Simulation summary

Formula & Space group & Functional & Magnetic moment [μB/atom] \\
\hline
tetragonal CuYO$_2$ & I4/mmm & r2SCAN+U & 0.00 \\